Relaxed structures from a DFT study of Re on Mg's site in MgO (Fm-3m)

They can include metastable forms and reference structures, such as a clean host or a free molecule. Learned potentials proposed many of the starting structures, and made any amorphous part.

A periodic cell (Mg79O80Re, charge -1), relaxed in HSE06:
160
Lattice="4.2038 8.4076 -8.4076 8.4076 8.4076 4.2038 8.4076 -8.4076 4.2038" pbc="T T T"
Mg 4.203 6.333 -6.334
O 6.306 6.304 -6.305
Mg 6.276 8.408 -6.334
O 8.421 8.408 -6.294
O 8.393 2.112 -4.205
Mg 10.538 2.074 -4.204
O 2.102 4.204 -4.204
Mg 4.201 4.207 -4.205
O 6.304 4.206 -4.204
Mg 8.409 4.201 -4.206
O 10.499 4.219 -4.204
O 4.203 6.295 -4.189
Mg 6.299 6.31 -4.208
O 8.405 6.306 -4.204
Mg 10.504 6.307 -4.205
O 6.314 8.408 -4.19
Mg 8.401 8.408 -4.208
O 10.511 8.408 -4.201
O 8.405 10.509 -4.204
Mg 10.504 10.508 -4.205
O 10.499 12.596 -4.204
Mg 6.306 0 -2.102
O 8.393 0 -2.094
Mg 10.538 0 -2.131
O 2.103 2.103 -2.102
Mg 4.2 2.098 -2.095
O 6.306 2.104 -2.102
Mg 8.412 2.098 -2.108
O 10.509 2.103 -2.101
Mg 12.611 2.074 -2.13
O 14.714 2.103 -2.101
O 4.204 4.201 -2.1
Mg 6.306 4.204 -2.102
O 8.408 4.201 -2.103
Mg 10.514 4.2 -2.106
O 12.611 4.219 -2.091
Mg 14.709 4.2 -2.106
O 6.306 6.304 -2.102
Mg 8.407 6.3 -2.105
O 10.51 6.308 -2.104
Mg 12.61 6.307 -2.096
O 14.711 6.308 -2.102
Mg 16.819 6.309 -2.097
Mg 6.306 8.408 -2.102
O 8.41 8.408 -2.108
Mg 10.512 8.408 -2.103
O 12.614 8.408 -2.103
Mg 14.712 8.408 -2.105
Mg 8.407 10.515 -2.105
O 10.51 10.508 -2.104
Mg 12.61 10.508 -2.096
O 14.711 10.508 -2.102
Mg 16.819 10.506 -2.097
Mg 10.514 12.615 -2.106
O 12.611 12.596 -2.091
Mg 14.709 12.615 -2.106
O 12.611 0 -1.956
Mg 6.309 -2.108 0
O 8.408 -2.102 -0.003
Mg 10.515 -2.098 -0.004
Re 0 0 0
O 2.248 0 0.001
Mg 4.235 0 0.002
O 6.312 0 0.003
Mg 8.412 0 -0.007
O 10.498 0 0.014
Mg 12.61 0 0.031
Mg 2.074 2.074 0
O 4.219 2.112 0.001
Mg 6.309 2.108 0
O 8.408 2.102 -0.003
Mg 10.515 2.098 -0.004
O 12.61 2.112 0.015
Mg 14.707 2.098 -0.004
Mg 4.202 4.201 0.003
O 6.307 4.206 0
Mg 8.41 4.207 0.002
O 10.509 4.204 0
Mg 12.609 4.201 -0.002
O 14.712 4.201 0
Mg 16.817 4.207 -0.003
Mg 6.312 6.31 0.004
O 8.409 6.295 -0.015
Mg 10.504 6.309 0.004
O 12.611 6.306 0.003
Mg 14.71 6.3 0.001
O 16.8 6.295 -0.001
Mg 18.945 6.333 0
Mg 8.409 8.408 -0.031
O 10.521 8.408 -0.014
Mg 12.607 8.408 0.007
O 14.707 8.408 -0.003
Mg 16.784 8.408 -0.002
O 18.771 8.408 -0.001
Mg 10.504 10.506 0.004
O 12.611 10.509 0.003
Mg 14.71 10.515 0
O 8.408 8.408 1.956
O 4.204 -4.204 2.102
Mg 6.31 -4.207 2.107
O 8.408 -4.189 2.092
Mg 10.505 -4.207 2.107
Mg 4.2 -2.098 2.097
O 6.308 -2.1 2.102
Mg 8.409 -2.101 2.096
O 10.509 -2.1 2.104
Mg 12.612 -2.108 2.105
Mg 6.307 0 2.105
O 8.405 0 2.103
Mg 10.507 0 2.103
O 12.609 0 2.108
Mg 4.2 2.098 2.097
O 6.308 2.1 2.102
Mg 8.409 2.101 2.096
O 10.509 2.1 2.104
Mg 12.612 2.108 2.105
O 14.713 2.104 2.102
O 4.204 4.204 2.102
Mg 6.31 4.207 2.107
O 8.408 4.189 2.092
Mg 10.505 4.207 2.107
O 12.611 4.206 2.104
Mg 14.713 4.204 2.102
O 16.815 4.206 2.1
O 6.305 6.304 2.101
Mg 8.408 6.334 2.13
O 10.51 6.304 2.102
Mg 12.607 6.31 2.108
O 14.713 6.304 2.102
Mg 16.819 6.31 2.095
O 18.916 6.304 2.103
Mg 10.481 8.408 2.131
O 12.625 8.408 2.094
O 8.408 -6.159 4.204
Mg 8.408 -4.172 4.204
O 10.52 -4.189 4.204
O 8.408 -2.093 4.204
Mg 10.515 -2.101 4.205
O 12.614 -2.102 4.204
Mg 8.408 0 4.204
O 10.508 0 4.201
Mg 12.618 0 4.209
O 14.705 0 4.19
O 8.408 2.093 4.204
Mg 10.515 2.101 4.205
O 12.614 2.102 4.204
Mg 14.72 2.098 4.208
O 16.816 2.112 4.189
Mg 8.408 4.172 4.204
O 10.52 4.189 4.204
Mg 12.61 4.207 4.206
O 14.715 4.201 4.204
Mg 16.818 4.201 4.205
O 8.407 6.159 4.204
Mg 10.481 6.333 4.204
O 12.626 6.295 4.205
O 12.598 0 6.294
Mg 14.742 0 6.334
O 14.713 2.103 6.305
Mg 16.816 2.074 6.334

A periodic cell (Mg79O80Re, charge +1, net moment 2 μB), relaxed in HSE06:
160
Lattice="4.2038 8.4076 -8.4076 8.4076 8.4076 4.2038 8.4076 -8.4076 4.2038" pbc="T T T"
Mg 4.203 8.384 -8.365
Mg 4.203 6.301 -6.299
O 6.302 6.308 -6.308
Mg 8.401 6.31 -6.306
Mg 6.308 8.407 -6.3
O 8.406 2.102 -4.206
Mg 10.492 2.102 -4.187
O 12.611 2.102 -4.175
Mg 4.21 4.204 -4.207
O 6.306 4.204 -4.204
Mg 8.401 4.204 -4.201
O 10.518 4.197 -4.212
Mg 12.611 4.227 -4.161
O 4.202 6.303 -4.201
Mg 6.306 6.306 -4.204
O 8.41 6.303 -4.207
Mg 10.507 6.309 -4.202
O 6.306 8.407 -4.204
Mg 8.408 8.405 -4.209
O 10.51 8.406 -4.206
O 8.408 10.509 -4.209
Mg 10.513 10.509 -4.209
O 10.51 12.613 -4.206
Mg 6.311 -0.002 -2.101
O 8.41 -0.001 -2.102
Mg 10.505 0 -2.095
O 12.61 0.002 -2.098
O 2.131 2.102 -2.102
Mg 4.236 2.102 -2.101
O 6.311 2.102 -2.101
Mg 8.405 2.102 -2.098
O 10.511 2.102 -2.1
Mg 12.61 2.102 -2.07
O 14.711 2.102 -2.101
O 4.208 4.202 -2.101
Mg 6.311 4.206 -2.101
O 8.41 4.205 -2.102
Mg 10.505 4.204 -2.095
O 12.61 4.202 -2.098
Mg 14.716 4.204 -2.096
O 6.309 6.308 -2.1
Mg 8.408 6.301 -2.109
O 10.51 6.306 -2.102
Mg 12.611 6.31 -2.095
O 14.71 6.303 -2.104
Mg 16.808 6.301 -2.103
Mg 6.303 8.407 -2.108
O 8.409 8.409 -2.106
Mg 10.514 8.407 -2.109
O 12.609 8.406 -2.102
Mg 14.708 8.405 -2.103
Mg 8.409 10.509 -2.134
O 10.508 10.509 -2.104
Mg 12.614 10.509 -2.106
O 14.708 10.509 -2.103
Mg 16.783 10.509 -2.103
Mg 10.514 12.612 -2.109
O 12.609 12.613 -2.102
Mg 14.708 12.614 -2.103
O 10.501 -4.21 0.008
Mg 6.304 -2.098 -0.003
O 8.409 -2.109 0.008
Mg 10.512 -2.098 -0.002
O 2.093 0.007 -0.008
Mg 4.211 0 0.004
O 6.308 -0.002 0.001
Mg 8.408 0.004 -0.001
O 10.509 -0.002 0.002
Mg 12.611 -0.002 0.005
Mg 2.119 2.102 0.017
O 4.206 2.102 -0.001
Mg 6.311 2.102 0.003
O 8.408 2.102 0
Mg 10.506 2.102 0.005
O 12.611 2.102 0.005
Mg 14.713 2.102 0
Mg 4.211 4.204 0.004
O 6.308 4.206 0.001
Mg 8.408 4.2 -0.001
O 10.509 4.206 0.002
Mg 12.611 4.206 0.005
O 14.713 4.204 0
Mg 16.816 4.206 -0.005
Mg 6.304 6.302 -0.003
O 8.409 6.313 0.008
Mg 10.512 6.302 -0.002
O 12.609 6.308 0.003
Mg 14.713 6.306 0
O 16.817 6.308 -0.003
Mg 18.914 6.302 0.001
Mg 8.408 8.384 -0.043
O 10.501 8.414 0.008
Mg 12.618 8.407 -0.003
O 14.713 8.407 0
Mg 16.809 8.407 0.003
O 18.925 8.414 -0.009
Mg 10.527 10.509 -0.017
O 12.613 10.509 0.002
Mg 14.713 10.509 0
Mg 6.263 -4.18 2.101
O 8.408 -4.247 2.102
Mg 10.552 -4.18 2.102
O 6.314 -2.109 2.101
Mg 8.408 -2.069 2.102
O 10.501 -2.109 2.103
Mg 12.618 -2.097 2.102
O 4.204 -0.001 2.099
Mg 6.305 0.004 2.101
O 8.408 0.001 2.102
Mg 10.51 0.004 2.102
O 12.612 -0.001 2.104
Mg 4.208 2.102 2.104
O 6.306 2.102 2.101
Mg 8.408 2.102 2.102
O 10.509 2.102 2.103
Mg 12.607 2.102 2.1
O 14.715 2.102 2.101
O 4.204 4.205 2.099
Mg 6.305 4.2 2.101
O 8.408 4.202 2.102
Mg 10.51 4.2 2.102
O 12.612 4.205 2.104
Mg 14.711 4.204 2.096
O 16.816 4.202 2.097
O 6.314 6.313 2.101
Mg 8.408 6.273 2.102
O 10.501 6.313 2.103
Mg 12.618 6.301 2.102
O 14.717 6.303 2.104
Mg 16.816 6.31 2.095
O 18.917 6.306 2.102
Mg 10.552 8.384 2.102
O 12.616 8.409 2.103
O 8.408 8.451 2.102
O 10.501 -4.21 4.195
O 8.407 -2.109 4.195
Mg 10.511 -2.098 4.206
O 12.611 -2.102 4.204
Mg 8.407 0.004 4.204
O 10.507 -0.002 4.203
Mg 12.604 0 4.2
O 14.722 0.007 4.212
O 8.407 2.102 4.203
Mg 10.505 2.102 4.2
O 12.609 2.102 4.205
Mg 14.696 2.102 4.186
O 16.816 2.102 4.175
Mg 8.407 4.2 4.204
O 10.507 4.206 4.203
Mg 12.604 4.204 4.2
O 14.722 4.197 4.212
Mg 16.816 4.227 4.161
O 8.407 6.313 4.195
Mg 10.511 6.302 4.206
O 12.611 6.306 4.204
O 12.607 0.002 6.304
Mg 14.671 -0.023 6.305
O 14.684 2.102 6.305
Re 16.815 2.102 6.306
O 12.607 4.202 6.304

A periodic cell (Mg79O80Re, charge +3, net moment 2 μB), relaxed in HSE06:
160
Lattice="4.2038 8.4076 -8.4076 8.4076 8.4076 4.2038 8.4076 -8.4076 4.2038" pbc="T T T"
O 6.284 6.325 -6.332
Mg 4.203 6.25 -6.231
Mg 6.359 8.408 -6.232
O 8.414 2.082 -4.205
Mg 10.433 2.18 -4.205
O 2.102 4.204 -4.204
Mg 4.202 4.192 -4.19
O 6.299 4.206 -4.208
Mg 8.392 4.218 -4.205
O 10.53 4.197 -4.207
O 4.203 6.318 -4.204
Mg 6.309 6.299 -4.189
O 8.402 6.307 -4.214
Mg 10.506 6.321 -4.206
O 6.288 8.408 -4.208
Mg 8.418 8.408 -4.197
O 10.504 8.408 -4.211
O 8.402 10.508 -4.214
Mg 10.506 10.494 -4.206
O 10.53 12.618 -4.207
O 12.611 0 -2.185
Mg 6.306 0 -2.102
O 8.422 0 -2.126
O 2.08 2.082 -2.075
Mg 4.215 2.107 -2.106
O 6.306 2.099 -2.102
Mg 8.396 2.107 -2.097
O 10.531 2.082 -2.129
O 14.692 2.082 -2.129
O 4.199 4.199 -2.093
Mg 6.306 4.203 -2.102
O 8.412 4.199 -2.11
Mg 10.505 4.218 -2.098
O 12.609 4.194 -2.122
Mg 14.715 4.218 -2.095
O 6.306 6.305 -2.102
Mg 8.408 6.302 -2.114
O 10.507 6.305 -2.106
Mg 12.609 6.32 -2.099
O 14.711 6.307 -2.098
Mg 6.306 8.408 -2.102
O 8.405 8.408 -2.117
Mg 10.513 8.408 -2.116
O 12.605 8.408 -2.098
Mg 14.699 8.408 -2.108
O 16.827 8.408 -2.078
Mg 8.408 10.513 -2.114
O 10.507 10.51 -2.106
Mg 12.609 10.496 -2.099
O 14.711 10.509 -2.098
Mg 10.505 12.597 -2.098
O 12.609 12.621 -2.122
Mg 14.715 12.597 -2.095
Mg 10.457 0 -2.028
Mg 12.611 2.158 -2.027
Mg 8.409 8.408 -0.076
Mg 6.32 -2.107 0
O 8.418 -2.101 -0.005
Mg 10.505 -2.108 0.017
Re 0 0 0
O 1.946 0 0.001
Mg 4.297 0 0.002
O 6.325 0 -0.004
Mg 8.404 0 0.012
O 10.527 0 -0.002
O 4.197 2.082 0.001
Mg 6.32 2.107 0
O 8.418 2.101 -0.005
Mg 10.505 2.108 0.017
O 12.61 2.089 0
Mg 14.717 2.108 0.015
Mg 2.179 2.18 0.001
Mg 4.22 4.218 0.002
O 6.312 4.206 0.005
Mg 8.41 4.192 -0.014
O 10.509 4.204 0
Mg 12.609 4.215 0.014
O 14.707 4.202 -0.005
Mg 16.799 4.189 -0.002
Mg 18.84 6.228 -0.001
Mg 6.302 6.299 -0.015
O 8.409 6.318 0
Mg 10.514 6.3 -0.017
O 12.601 6.307 0.005
Mg 14.698 6.301 0
O 16.822 6.326 -0.001
O 10.492 8.408 0.002
Mg 12.615 8.408 -0.012
O 14.694 8.408 0.004
Mg 16.722 8.408 -0.002
O 19.073 8.407 -0.001
Mg 10.514 10.515 -0.017
O 12.601 10.508 0.005
Mg 14.699 10.514 0
Mg 12.61 0 0.076
Mg 8.408 6.25 2.027
Mg 10.562 8.408 2.028
O 4.204 -4.204 2.102
Mg 6.304 -4.189 2.095
O 8.41 -4.214 2.122
Mg 10.514 -4.19 2.098
Mg 4.218 -2.105 2.108
O 6.308 -2.101 2.098
Mg 8.41 -2.088 2.099
O 10.512 -2.103 2.106
Mg 12.611 -2.106 2.114
O 4.192 0 2.078
Mg 6.32 0 2.108
O 8.414 0 2.098
Mg 10.506 0 2.116
O 12.614 0 2.117
Mg 4.218 2.106 2.108
O 6.308 2.101 2.098
Mg 8.41 2.088 2.099
O 10.512 2.103 2.106
Mg 12.611 2.106 2.114
O 14.713 2.103 2.102
O 4.204 4.204 2.102
Mg 6.304 4.189 2.095
O 8.41 4.214 2.122
Mg 10.514 4.19 2.098
O 12.607 4.208 2.11
Mg 14.713 4.205 2.102
O 16.82 4.208 2.093
O 6.327 6.325 2.129
O 10.488 6.326 2.129
Mg 12.623 6.301 2.097
O 14.713 6.308 2.102
Mg 16.804 6.301 2.106
O 18.939 6.326 2.075
O 12.597 8.408 2.126
O 8.408 8.408 2.185
O 8.407 -6.461 4.204
O 10.489 -4.21 4.207
Mg 8.408 -4.108 4.204
O 8.408 -2.086 4.204
Mg 10.513 -2.087 4.206
O 12.617 -2.101 4.214
Mg 8.408 0 4.204
O 10.515 0 4.211
Mg 12.601 0 4.197
O 14.731 0 4.208
O 8.408 2.086 4.204
Mg 10.513 2.087 4.206
O 12.617 2.101 4.214
Mg 14.71 2.108 4.189
O 16.816 2.09 4.204
Mg 8.408 4.108 4.204
O 10.489 4.21 4.207
Mg 12.627 4.189 4.206
O 14.72 4.202 4.208
Mg 16.817 4.215 4.19
Mg 10.586 6.228 4.205
O 12.605 6.326 4.205
O 8.408 6.461 4.204
Mg 14.66 0 6.232
Mg 16.816 2.158 6.231
Mg 12.598 -2.105 6.3
Mg 12.598 2.106 6.3
O 14.735 2.082 6.332

A periodic cell (Mg79O80Re, charge +4, net moment 1 μB), relaxed in HSE06:
160
Lattice="4.2038 8.4076 -8.4076 8.4076 8.4076 4.2038 8.4076 -8.4076 4.2038" pbc="T T T"
O 8.405 4.224 -6.304
Mg 4.199 6.306 -6.292
O 6.333 6.306 -6.315
Mg 6.299 8.413 -6.283
O 8.405 8.387 -6.304
Mg 8.404 10.527 -6.283
Mg 8.405 6.306 -6.193
Mg 12.592 0.006 -4.2
O 8.401 2.096 -4.192
Mg 10.51 2.102 -4.204
Mg 4.208 4.225 -4.209
O 6.309 4.204 -4.197
Mg 8.408 4.198 -4.184
O 10.51 4.205 -4.204
O 4.214 6.306 -4.211
Mg 6.3 6.306 -4.184
O 8.412 6.306 -4.177
Mg 10.509 6.306 -4.204
O 6.309 8.407 -4.197
Mg 8.408 8.414 -4.184
O 10.509 8.407 -4.204
O 8.401 10.515 -4.192
Mg 10.509 10.509 -4.204
O 10.509 12.612 -4.204
Mg 12.592 12.605 -4.2
Mg 12.614 6.306 -2.215
O 8.409 -0.02 -2.1
Mg 10.529 0.006 -2.102
O 12.627 -0.001 -2.111
Mg 6.413 0.083 -2.101
O 2.13 2.091 -2.106
O 6.278 2.091 -2.098
Mg 8.43 2.12 -2.098
O 10.521 2.107 -2.095
Mg 12.615 2.084 -2.124
O 14.713 2.102 -2.102
Mg 4.204 2.238 -2.102
O 4.204 4.231 -2.102
Mg 6.311 4.225 -2.098
O 8.416 4.205 -2.087
Mg 10.505 4.198 -2.121
O 12.614 4.224 -2.104
Mg 14.72 4.199 -2.125
O 16.8 4.205 -2.093
O 6.313 6.306 -2.092
Mg 8.394 6.306 -2.107
O 10.537 6.306 -2.09
O 14.686 6.306 -2.093
Mg 6.311 8.387 -2.098
O 8.416 8.406 -2.087
Mg 10.505 8.414 -2.121
O 12.614 8.387 -2.103
Mg 14.72 8.413 -2.125
O 16.8 8.406 -2.093
Mg 8.43 10.491 -2.098
O 10.521 10.504 -2.095
Mg 12.615 10.527 -2.124
O 14.713 10.509 -2.102
Mg 16.812 10.491 -2.08
Mg 10.529 12.605 -2.102
O 12.627 12.613 -2.111
Mg 14.707 12.606 -2.079
Mg 12.613 4.12 -0.107
Mg 10.433 6.306 -0.076
Mg 14.789 6.306 -0.077
Mg 12.613 8.491 -0.107
O 8.399 -2.102 -0.027
Mg 10.53 -2.102 0.006
O 2.139 -0.027 -0.038
O 6.267 -0.027 -0.038
Mg 8.43 0.005 0.007
O 10.516 0 -0.004
Mg 12.616 -0.021 -0.005
Mg 2.095 2.121 0.001
O 4.2 2.091 -0.028
Mg 6.307 2.121 0.006
O 8.408 2.102 0
Mg 10.508 2.083 -0.007
O 12.615 2.113 0.028
Mg 14.72 2.083 -0.002
Mg 4.2 4.225 0.005
O 6.299 4.204 0.004
Mg 8.385 4.199 -0.007
O 10.548 4.231 0.038
O 14.676 4.231 0.038
Mg 16.834 4.198 -0.004
Mg 6.286 6.306 -0.006
O 8.416 6.306 0.027
O 16.803 6.306 0.028
Mg 18.917 6.306 0
Mg 8.385 8.413 -0.007
O 10.548 8.38 0.038
O 14.676 8.38 0.038
Mg 16.834 8.414 -0.004
O 18.917 8.407 0
Mg 10.508 10.528 -0.007
O 12.615 10.498 0.028
Mg 14.72 10.528 -0.002
O 10.516 12.612 -0.004
Mg 6.382 -2.102 0.076
Mg 4.202 0.084 0.107
O 12.612 6.306 0.161
Mg 6.31 -4.21 2.121
O 8.399 -4.203 2.086
Mg 10.504 -4.183 2.098
O 6.278 -2.102 2.09
Mg 8.421 -2.102 2.106
O 10.503 -2.102 2.092
Mg 12.611 -2.102 2.102
Mg 6.31 0.006 2.121
O 8.399 -0.001 2.086
Mg 10.504 -0.021 2.098
O 12.611 -0.028 2.102
Mg 12.611 1.966 2.102
O 6.294 2.096 2.095
Mg 8.385 2.084 2.098
O 10.537 2.113 2.098
O 14.686 2.113 2.106
Mg 10.402 4.12 2.101
Mg 14.82 4.12 2.103
Mg 6.286 4.198 2.102
O 8.406 4.224 2.099
O 16.817 4.224 2.104
O 12.611 4.444 2.102
O 6.279 6.306 2.106
Mg 8.294 6.306 2.099
O 10.67 6.305 2.101
Re 12.611 6.306 2.102
O 14.553 6.306 2.103
Mg 16.928 6.306 2.105
O 18.944 6.306 2.097
O 12.611 8.167 2.102
O 8.406 8.387 2.099
Mg 10.402 8.491 2.1
O 12.611 6.306 4.043
O 8.415 -6.311 4.192
Mg 8.408 -4.21 4.184
O 10.506 -4.204 4.197
O 8.403 -2.102 4.177
Mg 10.515 -2.102 4.184
O 12.602 -2.102 4.211
Mg 8.408 0.006 4.184
O 10.506 0 4.197
Mg 12.607 -0.021 4.209
O 14.707 0 4.207
O 8.415 2.107 4.192
Mg 10.503 2.083 4.205
O 12.607 2.113 4.176
Mg 14.715 2.083 4.21
O 16.815 2.102 4.204
O 10.547 4.231 4.165
O 14.675 4.231 4.166
Mg 16.838 4.199 4.21
O 8.42 6.306 4.176
Mg 12.61 4.12 4.311
Mg 10.433 6.306 4.28
Mg 12.616 -2.102 6.292
Mg 14.694 0.006 6.306
O 14.702 2.107 6.299
Mg 16.793 2.12 6.302

A periodic cell (Mg79O80Re, charge +3, net moment 2 μB), relaxed in HSE06:
160
Lattice="4.2038 8.4076 -8.4076 8.4076 8.4076 4.2038 8.4076 -8.4076 4.2038" pbc="T T T"
Mg 4.2 6.305 -6.294
O 6.323 6.305 -6.309
Mg 6.301 8.413 -6.29
Mg 8.405 10.52 -6.292
Mg 8.406 6.305 -6.23
Mg 12.6 0.004 -4.2
O 8.403 2.097 -4.196
Mg 10.509 2.101 -4.204
Mg 4.206 4.217 -4.208
O 6.308 4.203 -4.2
Mg 8.407 4.199 -4.192
O 10.509 4.203 -4.204
O 4.21 6.305 -4.208
Mg 6.302 6.305 -4.191
O 8.41 6.305 -4.19
Mg 10.509 6.305 -4.204
O 6.308 8.408 -4.2
Mg 8.407 8.411 -4.192
O 10.509 8.408 -4.204
O 8.403 10.513 -4.196
Mg 10.509 10.51 -4.204
O 10.509 12.614 -4.204
Mg 12.6 12.606 -4.2
Mg 12.613 6.305 -2.178
O 8.401 -0.021 -2.101
Mg 10.524 0.004 -2.103
O 12.621 -0.002 -2.108
Mg 6.382 0.078 -2.102
O 2.122 2.095 -2.105
O 6.285 2.095 -2.1
Mg 8.423 2.116 -2.101
O 10.515 2.103 -2.098
Mg 12.613 2.09 -2.117
O 14.713 2.101 -2.103
Mg 4.204 2.197 -2.103
O 4.204 4.22 -2.103
Mg 6.309 4.218 -2.1
O 8.413 4.205 -2.093
Mg 10.506 4.197 -2.118
O 12.612 4.216 -2.102
Mg 14.718 4.198 -2.119
O 16.805 4.204 -2.097
O 6.311 6.305 -2.095
Mg 8.397 6.305 -2.11
O 10.527 6.305 -2.098
O 14.696 6.305 -2.1
Mg 6.309 8.392 -2.1
O 8.413 8.406 -2.093
Mg 10.506 8.414 -2.118
O 12.612 8.395 -2.102
Mg 14.718 8.413 -2.119
O 16.805 8.406 -2.097
Mg 8.423 10.494 -2.101
O 10.515 10.507 -2.098
Mg 12.613 10.52 -2.117
O 14.713 10.509 -2.103
Mg 16.813 10.498 -2.088
Mg 10.524 12.606 -2.103
O 12.621 12.612 -2.108
Mg 14.708 12.605 -2.086
Mg 12.612 4.148 -0.076
Mg 10.456 6.305 -0.075
Mg 14.766 6.305 -0.074
Mg 12.612 8.463 -0.076
O 8.395 -2.102 -0.025
Mg 10.524 -2.102 0.005
O 2.123 -0.02 -0.028
O 6.284 -0.02 -0.027
Mg 8.421 0.003 0.005
O 10.512 -0.001 -0.004
Mg 12.614 -0.014 -0.004
Mg 2.097 2.115 0.003
O 4.201 2.091 -0.021
Mg 6.307 2.116 0.007
O 8.407 2.101 -0.001
Mg 10.508 2.087 -0.008
O 12.613 2.112 0.019
Mg 14.718 2.087 -0.005
Mg 4.201 4.217 0.002
O 6.303 4.204 0.003
Mg 8.394 4.2 -0.007
O 10.531 4.223 0.026
O 14.691 4.223 0.027
Mg 16.826 4.198 -0.005
Mg 6.291 6.305 -0.007
O 8.419 6.305 0.023
O 16.8 6.305 0.023
Mg 18.917 6.305 -0.001
Mg 8.394 8.411 -0.007
O 10.531 8.387 0.026
O 14.691 8.387 0.027
Mg 16.826 8.412 -0.005
O 18.917 8.404 -0.001
Mg 10.508 10.524 -0.008
O 12.613 10.499 0.019
Mg 14.718 10.523 -0.005
O 10.512 12.612 -0.004
Mg 6.359 -2.102 0.073
Mg 4.203 0.055 0.074
O 12.611 6.305 0.082
O 4.202 -4.192 2.101
Mg 6.309 -4.211 2.116
O 8.402 -4.203 2.091
Mg 10.506 -4.189 2.099
O 6.288 -2.102 2.097
Mg 8.418 -2.102 2.108
O 10.504 -2.102 2.094
Mg 12.611 -2.102 2.101
O 4.202 -0.013 2.101
Mg 6.309 0.006 2.116
O 8.402 -0.002 2.091
Mg 10.506 -0.015 2.099
O 12.611 -0.017 2.101
Mg 12.611 2.006 2.101
O 6.299 2.1 2.097
Mg 8.392 2.087 2.1
O 10.53 2.108 2.098
O 14.693 2.108 2.104
Mg 10.433 4.125 2.1
Mg 14.79 4.125 2.102
Mg 6.291 4.198 2.101
O 8.414 4.224 2.1
O 16.809 4.224 2.103
O 12.611 4.359 2.101
O 6.286 6.305 2.105
Mg 8.314 6.305 2.099
O 10.665 6.305 2.101
Re 12.611 6.305 2.101
O 14.557 6.305 2.102
Mg 16.908 6.305 2.103
O 18.937 6.305 2.097
O 12.611 8.251 2.101
O 8.414 8.387 2.1
Mg 10.432 8.485 2.1
O 12.611 6.305 4.12
O 8.412 -6.311 4.195
Mg 8.407 -4.208 4.191
O 10.507 -4.205 4.199
O 8.405 -2.102 4.188
Mg 10.513 -2.102 4.189
O 12.605 -2.102 4.207
Mg 8.407 0.003 4.191
O 10.507 0 4.199
Mg 12.608 -0.014 4.206
O 14.71 -0.001 4.207
O 8.412 2.106 4.195
Mg 10.504 2.087 4.207
O 12.609 2.112 4.183
Mg 14.715 2.087 4.21
O 16.815 2.101 4.203
O 10.531 4.223 4.176
O 14.691 4.223 4.176
Mg 16.829 4.2 4.209
O 8.422 6.305 4.179
Mg 12.611 4.148 4.278
Mg 10.456 6.305 4.277
Mg 12.615 -2.102 6.293
Mg 14.698 0.004 6.305
O 14.707 2.103 6.3
Mg 16.799 2.116 6.303
